Calculated properties

| compound | symmetry | system | method | remark | isotropic ¹⁷O hyperfine coupling a [MHz] | axial ¹⁷O hyperfine coupling b (A∥ = a + 2b) [MHz] | quadrupole coupling eQVzz/h of ¹⁷O [MHz] | net spin on the atom (in its Voronoi cell) [electrons] |
|---|---|---|---|---|---|---|---|---|
| hafnium zirconium oxide (HfZrO4) | Pc, no. 7 | zirconium-site yttrium, polar orthorhombic phase, Hf and Zr in alternate (001) planes, charge +1, spin 1, about C1 symmetry, nucleus: O with 2 Hf at 2.06 to 2.34 Å, 1 Zr at 2.18 Å and 1 O at 2.34 Å, 2.93 Å from the atom with the most spin | DD-PBE0 on HSE06 geometries | a lower, rearranged state exists | -20.2 | -25.9 | -5.14 | 0.338 |
| α-Al2O3 | - | pair made of aluminum-site hafnium and aluminum-site zinc, charge -1, spin 1/2, about C1 symmetry, nucleus: O with 3 Al at 1.81 to 1.94 Å and 1 Hf at 2.08 Å, 2.08 Å from the atom with the most spin | PBEsol on HSE06 geometries | - | 2.93 | -5.48 | 2.07 | 0.067 |
| m-O2Zr | - | zirconium-site cobalt, charge -1, spin 2, about C1 symmetry, nucleus: O with 3 Zr at 2.11 to 2.21 Å and 1 Co at 2.33 Å, 2.33 Å from the atom with the most spin | PBEsol on HSE06 geometries | - | -7.94 | -2.44 | -1.44 | 0.052 |
| rock salt MgO | - | magnesium-site titanium, charge 0, spin 1, about C2h symmetry, nucleus: O with 6 Mg at 2.10 to 2.11 Å, 4.7 Å from the atom with the most spin, mean of 12 alike | DD-PBE0 on HSE06 geometries | - | -0.27 | -0.12 | 0.09 | 0.001 |
| β-Ga2O3 | C2/m | Be on Ga's site, charge +1, spin 1, on the Ga site with 4 O at a mean 1.84 Å, about C1 symmetry, nucleus: O with 1 Be at 1.79 Å and 2 Ga at 2.15 to 2.18 Å, with the most spin | PBEsol on HSE06 geometries | a lower, rearranged state exists | -14.1 | -45.0 | -7.88 | 0.695 |
| monoclinic HfO2 | P21/c | Hg on Hf's site, charge -3, spin 1/2, about C1 symmetry, nucleus: O with 3 Hf at 2.03 to 2.15 Å, 2.55 Å from the atom with the most spin | PBEsol on HSE06 geometries | this charge is never the stable one | -58.4 | -4.55 | -0.96 | 0.054 |
| alpha-quartz SiO2 | P3221 | Hf on Si's site next to interstitial O, charge +2, spin 1, about C1 symmetry, nucleus: O with 1 O at 1.22 Å, part of the defect and with the most spin | PBEsol on HSE06 geometries | - | -13.6 | 49.7 | -8.94 | 1.081 |
| HfSiO4 | I41/amd | Si on Hf's site next to interstitial H, charge 0, spin 1/2, about C1 symmetry, nucleus: O with 2 Si at 1.66 to 1.68 Å and 1 Hf at 2.31 Å, 1.68 Å from the atom with the most spin | PBEsol on HSE06 geometries | this charge is never the stable one | -49.5 | -6.93 | -4.68 | 0.042 |